Computed values

Task: estimate the r2SCAN result for tetragonal CuSi<sub>2</sub>BS<sub>6</sub> (space group I-42d, No. 122).
Answer: shear modulus 41 GPa and Young's modulus 101 GPa

Q: What does r2SCAN give for Cu2BeSiS4 (space group Pmn21)?
A: The shear modulus is 46 GPa and the Young's modulus is 119 GPa.

Q: What does r2SCAN give for rhombohedral CoNiSi<sub>4</sub> (space group R-3m, No. 166)?
A: The shear modulus is 88 GPa and the Young's modulus is 228 GPa.

Task: estimate the r2SCAN result for delafossite CuTaN<sub>2</sub> (space group R-3m, No. 166).
Answer: shear modulus 67 GPa and Young's modulus 183 GPa

Task: estimate the r2SCAN result for triclinic NiGa<sub>12</sub>O<sub>19</sub> (space group P1, No. 1).
Answer: shear modulus 78 GPa and Young's modulus 205 GPa

Task: estimate the r2SCAN+rVV10 result for monoclinic Tl<sub>2</sub>Sn<sub>2</sub>TeS<sub>4</sub> (space group C2/c, No. 15).
Answer: shear modulus 15 GPa and Young's modulus 39 GPa

Task: estimate the r2SCAN+rVV10 result for 2H-VS<sub>2</sub>.
Answer: shear modulus 29 GPa and Young's modulus 74 GPa

Q: What does r2SCAN give for orthorhombic Lu<sub>2</sub>IBr<sub>5</sub> (space group Fdd2, No. 43)?
A: The shear modulus is 6 GPa and the Young's modulus is 15 GPa.

Q: What does r2SCAN give for InAl11O17 (space group P63/mmc)?
A: The shear modulus is 84 GPa and the Young's modulus is 217 GPa.

Q: What does r2SCAN+U give for tetragonal Nb<sub>2</sub>MoO<sub>3</sub> (space group P4/mmm, No. 123)?
A: The shear modulus is 144 GPa and the Young's modulus is 362 GPa.

Q: What does r2SCAN give for tetragonal ThRu<sub>4</sub>B<sub>4</sub> (space group I4<sub>1</sub>/acd, No. 142)?
A: The shear modulus is 142 GPa and the Young's modulus is 360 GPa.

Q: What does r2SCAN+U give for triclinic HgNiAsO<sub>4</sub> (space group P-1, No. 2)?
A: The shear modulus is 29 GPa and the Young's modulus is 73 GPa.

Q: What does r2SCAN give for Sc3InO6 (space group R3)?
A: The shear modulus is 82 GPa and the Young's modulus is 214 GPa.

Task: estimate the r2SCAN+rVV10 result for 1T-TiTe2 (space group P-3m1).
Answer: shear modulus 20 GPa and Young's modulus 50 GPa

Task: estimate the r2SCAN result for monoclinic Y<sub>6</sub>C<sub>2</sub>O<sub>2</sub>N (space group C2/m, No. 12).
Answer: shear modulus 85 GPa and Young's modulus 206 GPa

Task: estimate the r2SCAN+D4 result for PtTe (space group R-3m).
Answer: shear modulus 9 GPa and Young's modulus 24 GPa